Calculated properties

Calculations on rhombohedral Sc3Pd2Al7 [R-3m, rhombohedral] with r2SCAN (remark: metallic, and in good metals electrons carry most of the heat) yield a Pugh ratio (K/G) of 1.54, a speed of longitudinal sound waves of 6.86 km/s, a shear-wave speed c_s of 4.04 km/s, an average speed of sound of 4.48 km/s, a Debye characteristic temperature of 516 K and a minimal lattice thermal conductivity (k_min) of 1.2 W m-1 K-1. With r2SCAN, we obtain for orthorhombic La6Mg5In [Cmmm, orthorhombic] (remark: metallic, and in good metals electrons carry most of the heat) a Pugh ratio (K/G) of 1.77, a speed of longitudinal sound waves of 3.66 km/s, a shear-wave speed c_s of 2.08 km/s, an average speed of sound of 2.31 km/s, a Debye characteristic temperature of 218 K and a minimal lattice thermal conductivity (k_min) of 0.44 W m-1 K-1. With r2SCAN, we obtain for cubic Tm3InN [Pm-3m, cubic] (remark: metallic, and in good metals electrons carry most of the heat) a Pugh ratio (K/G) of 1.31, a speed of longitudinal sound waves of 4.49 km/s, a shear-wave speed c_s of 2.76 km/s, an average speed of sound of 3.05 km/s, a Debye characteristic temperature of 330 K and a minimal lattice thermal conductivity (k_min) of 0.74 W m-1 K-1. Calculations on tetragonal MgPd2Al [P4/mmm, tetragonal] with r2SCAN (remark: metallic, and in good metals electrons carry most of the heat) yield a Pugh ratio (K/G) of 2.84, a speed of longitudinal sound waves of 5.03 km/s, a shear-wave speed c_s of 2.46 km/s, an average speed of sound of 2.76 km/s, a Debye characteristic temperature of 334 K and a minimal lattice thermal conductivity (k_min) of 0.91 W m-1 K-1. Calculations on kagome-staircase nickel orthovanadate with r2SCAN+U yield a Pugh ratio (K/G) of 2.01, a speed of longitudinal sound waves of 6.98 km/s, a shear-wave speed c_s of 3.82 km/s, an average speed of sound of 4.26 km/s, a Debye characteristic temperature of 575 K and a minimal lattice thermal conductivity (k_min) of 1.7 W m-1 K-1. With r2SCAN+rVV10, we obtain for MoO2Br2 [Cc] a Pugh ratio (K/G) of 1.91, a speed of longitudinal sound waves of 3.40 km/s, a shear-wave speed c_s of 1.89 km/s, an average speed of sound of 2.10 km/s, a Debye characteristic temperature of 222 K and a minimal lattice thermal conductivity (k_min) of 0.50 W m-1 K-1. Calculations on Zn2Mn(PO4)2 [P21/c] with r2SCAN+U yield a Pugh ratio (K/G) of 2.63, a speed of longitudinal sound waves of 5.59 km/s, a shear-wave speed c_s of 2.81 km/s, an average speed of sound of 3.15 km/s, a Debye characteristic temperature of 402 K and a minimal lattice thermal conductivity (k_min) of 1.1 W m-1 K-1. With r2SCAN+rVV10, we obtain for monoclinic NH4Zn(HPO4)(H2PO4) [P2_1/c, monoclinic] a Pugh ratio (K/G) of 1.97, a speed of longitudinal sound waves of 4.55 km/s, a shear-wave speed c_s of 2.50 km/s, an average speed of sound of 2.79 km/s, a Debye characteristic temperature of 391 K and a minimal lattice thermal conductivity (k_min) of 1.2 W m-1 K-1. Calculations on MnTi(SO4)3 [R3c] with r2SCAN+U yield a Pugh ratio (K/G) of 1.85, a speed of longitudinal sound waves of 5.97 km/s, a shear-wave speed c_s of 3.34 km/s, an average speed of sound of 3.72 km/s, a Debye characteristic temperature of 461 K and a minimal lattice thermal conductivity (k_min) of 1.2 W m-1 K-1. Calculations on monoclinic LaMg3Co [P2_1/m, monoclinic] with r2SCAN (remark: metallic, and in good metals electrons carry most of the heat) yield a Pugh ratio (K/G) of 2.22, a speed of longitudinal sound waves of 4.06 km/s, a shear-wave speed c_s of 2.16 km/s, an average speed of sound of 2.41 km/s, a Debye characteristic temperature of 254 K and a minimal lattice thermal conductivity (k_min) of 0.59 W m-1 K-1. With r2SCAN, we obtain for tetragonal Ti2CoIr2CuGa2 [P-4m2, tetragonal] (remark: metallic, and in good metals electrons carry most of the heat) a Pugh ratio (K/G) of 2.97, a speed of longitudinal sound waves of 5.11 km/s, a shear-wave speed c_s of 2.46 km/s, an average speed of sound of 2.77 km/s, a Debye characteristic temperature of 344 K and a minimal lattice thermal conductivity (k_min) of 0.97 W m-1 K-1. With r2SCAN, we obtain for hexagonal Sc3CuAu2In3 [P-62m, hexagonal] (remark: metallic, and in good metals electrons carry most of the heat) a Pugh ratio (K/G) of 1.78, a speed of longitudinal sound waves of 4.50 km/s, a shear-wave speed c_s of 2.55 km/s, an average speed of sound of 2.84 km/s, a Debye characteristic temperature of 313 K and a minimal lattice thermal conductivity (k_min) of 0.74 W m-1 K-1. Calculations on TiFeSb [F-43m] with r2SCAN (remark: metallic, and in good metals electrons carry most of the heat) yield a Pugh ratio (K/G) of 1.57, a speed of longitudinal sound waves of 5.20 km/s, a shear-wave speed c_s of 3.05 km/s, an average speed of sound of 3.39 km/s, a Debye characteristic temperature of 385 K and a minimal lattice thermal conductivity (k_min) of 0.92 W m-1 K-1. With r2SCAN, we obtain for tetragonal ScCo4Ga8 [I4/mmm, tetragonal] (remark: metallic, and in good metals electrons carry most of the heat) a Pugh ratio (K/G) of 1.77, a speed of longitudinal sound waves of 5.31 km/s, a shear-wave speed c_s of 3.02 km/s, an average speed of sound of 3.35 km/s, a Debye characteristic temperature of 417 K and a minimal lattice thermal conductivity (k_min) of 1.1 W m-1 K-1. Calculations on tetragonal Ba6Zn6ZrS14 [I4/mcm, tetragonal] with r2SCAN+rVV10 yield a Pugh ratio (K/G) of 1.84, a speed of longitudinal sound waves of 4.59 km/s, a shear-wave speed c_s of 2.58 km/s, an average speed of sound of 2.87 km/s, a Debye characteristic temperature of 295 K and a minimal lattice thermal conductivity (k_min) of 0.65 W m-1 K-1. Calculations on CaCoRuB2 [I-4m2] with r2SCAN (remark: metallic, and in good metals electrons carry most of the heat) yield a Pugh ratio (K/G) of 1.66, a speed of longitudinal sound waves of 5.54 km/s, a shear-wave speed c_s of 3.20 km/s, an average speed of sound of 3.55 km/s, a Debye characteristic temperature of 438 K and a minimal lattice thermal conductivity (k_min) of 1.1 W m-1 K-1.